Simulation summary

ωB97M-V//ωB97X-D3(BJ) predicts that the gas-phase reaction HfI4 + SiH(OSiH3)3 → Hf(Si(OSiH3)3)I3 + HI (second reactant: a molecular model of a hydride; surface modeled: silica) (remark: not checked against measurements; the new group bends back onto the metal, which a surface may not allow) has an enthalpy change of the reaction at 298 K of 183.6 kJ mol⁻¹, a Gibbs free energy change for the reaction at 100 °C and 1 bar of 194.8 kJ mol⁻¹, a Gibbs free energy change for the reaction at 200 °C and 1 bar of 197.1 kJ mol⁻¹, a Gibbs free energy change for the reaction at 300 °C and 1 bar of 199.1 kJ mol⁻¹ and a Gibbs free energy change for the reaction at 400 °C and 1 bar of 200.9 kJ mol⁻¹.

RPBE//rev-vdW-DF2 predicts that the reaction Co(Me-amd)* + H* → Co* + HMe-amd* on Co/Si-terminated CoSi(100) (HMe-amd: N,N'-dimethylacetamidine, Me-amd: N,N'-dimethylacetamidinate) (remark: this method puts whole depositions too far uphill) has a reaction energy with each species adsorbed separately of 0.87 eV.

transition-state theory on rev-vdW-DF2//r²SCAN+rVV10 gives the reaction C2H3O* + H2O → C2H4O + OH* at a full inhibitor layer of acetic acid (bound by AcOH → C2H3O* + O* + ½ H2; 3.9 per nm²) on clean Mo(110) (1.54 nm² supercell, gas pressure 10 Pa) (remark: r2SCAN+rVV10 missed its lab check on layers' densities and losses) a kB T² d ln k/dT for the reaction from the adsorbed state at 250 °C of 0.69 eV, a log k (base 10, k in s⁻¹) for the surface reaction from the adsorbed state at 250 °C of 3.4, a log10 of the back-reaction rate constant in s⁻¹ at 250 °C of 6.3, an Arrhenius desorption energy E_des of the gaseous product, T = 250 °C of 1.01 eV, a log10(k_des/s⁻¹) of the gaseous product at 250 °C of 8.8 and a log10 of the reaction probability per impingement at T = 250 °C of -8.4.

ωB97M-V//ωB97X-D3(BJ) gives the gas-phase ion-pair formation e⁻ + i-C3F7 → CF3CF⁻ + CF3⁺ + e⁻ (parent molecule: heptafluoroisopropyl radical) (remark: not checked against measurements) a thermochemical onset at 0 K of 10.84 eV.

r²SCAN-D4//ωB97X-D3(BJ) predicts that the gas-phase EI fragmentation CF₃CH=CHF + e⁻ → [CF₃CHCH]⁺ + F + 2e⁻ (parent molecule: (E)-1,3,3,3-tetrafluoropropene) has a thermochemical onset at 0 K of 14.51 eV.

rev-vdW-DF2 gives SiHCl3 adsorbed on Si-terminated C49-TiSi2(021) (axes a < c < b) (remark: this method missed its lab check) a surface binding energy of the adsorbate, Eb (negative if bound) of -0.34 eV and an E_form (ref. HCl(g), SiH₄(g), H₂(g)) of -2.76 eV.

r²SCAN+rVV10 gives an unsupported 6-cation-layer (001) slab cleaved from ferroelectric o-HfO₂ (Pca21) (polar c axis, +3% in-plane biaxial strain, unpassivated, face labels refer to the polarization before relaxation) (remark: this method missed its lab check; the film left that phase as it relaxed, and what it became depends on the search) an interlayer relaxation between cation layers 1 and 2 relative to the bulk (numbered from the positive polar surface) of -12.2 %, an interlayer relaxation between cation layers 2 and 3 relative to the bulk (numbered from the positive polar surface) of 11.9 %, an interlayer relaxation between cation layers 3 and 4 relative to the bulk (numbered from the positive polar surface) of -10.3 %, an interlayer relaxation between cation layers 4 and 5 relative to the bulk (numbered from the positive polar surface) of 11.9 % and an interlayer relaxation between cation layers 5 and 6 relative to the bulk (numbered from the positive polar surface) of -12.2 %.

HSE06 predicts that an O vacancy with 2 Al occupying the place of 2 neighboring Hf in the interfacial region of amorphous HfO₂ on amorphous In₂O₃ (in the amorphous HfO₂, 5.4 Å away from interface 1) (remark: one site in one model) has a total spin moment in charge state 0 of 0.00 μB.

r²SCAN+rVV10 gives H2 adsorbed on bare Ge(100), with buckled dimers (p(2×2)) (coverage 0.78 per nm², intact) a shortest adsorbate-surface H(ads)···Ge(surf) contact (non-bonded) of 2.94 Å and a largest H-H bond length change, adsorbed minus free molecule of 0.005 Å.

B3LYP-D4/C-PCM gives the third intermediate in the aqueous cleavage of the Si-N bond of Si(NH2)3-N(SiH3)2 (a cluster model of silicon nitride) by HF with H3O⁺ (3 further explicit waters, etchant at 1 mol/L, its parts already together, associative path; at this point: adduct) an internuclear distance of the scissile Si–N bond to the leaving group of 1.730 Å, an interatomic distance between Si and O in the new bond of 1.634 Å and an angle subtended at the central atom by the added group and the leaving group of 119 °.

PBE0-D3(BJ)//ωB97X-D3(BJ) predicts that the gas-phase dissociation SbH2(NHMe) → SbH(NHMe) + H (remark: not checked against measurements) has a bond dissociation energy at 0 K of 2.59 eV.

ωB97M-V//PBE0-D3(BJ) predicts that the gas-phase reaction NbF5(OH2) → NbF5 + H2O (remark: not checked against measurements) has a DH_298 (bond dissociation enthalpy) of 79.6 kJ mol⁻¹, a reaction Gibbs free energy at 298 K and 1 bar of 41 kJ mol⁻¹, a reaction Gibbs free energy at 500 K and 1 bar of 16 kJ mol⁻¹ and a reaction Gibbs free energy at 700 K and 1 bar of -8 kJ mol⁻¹.